[transition-state theory on r2SCAN+rVV10 (no better than guessing on published processes)] bare Si(100), with buckled dimers (p(2×2)) versus methylated amorphous SiO2 (a model of SiOCH), with 2.8 Si-CH3 and 1.4 OH per nm², initial uptake of B2H6 with no inhibitor, precursor at 10 Pa (remark: this method missed its lab check on sticking probabilities; first steps on ideal surfaces, not a film's selectivity; one patch of a glass that a learned potential made; the limits are for a further step that takes 1 s or no time; the slab may have a lower form; this approach missed its lab check on selectivity; uptake on bare Si may be too low): lower bound on log10 of the uptake rate on bare silicon relative to SiOCH at 500 °C = 4.5, lower bound on log10 of the uptake rate on bare silicon relative to SiOCH at 600 °C = 2.5, upper limit of the log10 uptake rate ratio, bare Si vs. SiOCH, at 500 °C = 6.6, upper limit of the log10 uptake rate ratio, bare Si vs. SiOCH, at 600 °C = 5.8